Simulation summary

Q: What does r2SCAN+U give for La8Ni3CoO16 [C2/m, No. 12]?
A: The formation energy is -3.04 eV/atom.

Q: What does r2SCAN+rVV10, against HSE06's band edges give for Li_Cu in chalcopyrite-type CuPN2?
A: The defect's donor level, below the conduction-band bottom is 3.18 eV and the defect's deepest level, from the nearer band edge is 0.09 eV.

Q: What does r2SCAN meta-GGA give for Ta2W2As [I4/mmm]?
A: The density is 16.20 g/cm³, the energy above competing phases is 317 meV/atom, the cohesive energy is 6.95 eV/atom and the states at Fermi level is 0.76 per eV per atom.

Q: What does DFT (PBEsol) give for the (311) surface of W3Ir2ZnC [Fd-3m, No. 227]?
A: The surface energy is 2.72 J/m2.

Task: estimate the HSE06 hybrid DFT result for K2OsF6 [P-3m1, No. 164].
Answer: calculated least direct gap 2.31 eV

Task: estimate the r2SCAN meta-GGA result for the (110) surface of CaSi4O9 [C2, No. 5] (remark: may be polar).
Answer: surface energy 1.49 J/m2

Task: estimate the HSE06 hybrid DFT result for K3Sr2Ca2Bi3F20 [Cmmm, No. 65].
Answer: calculated band gap 6.08 eV

Task: estimate the evGW0 from r2SCAN result for Li2Sr2Sn2Te5 [P-3m1, No. 164].
Answer: least direct gap by evGW0 1.47 eV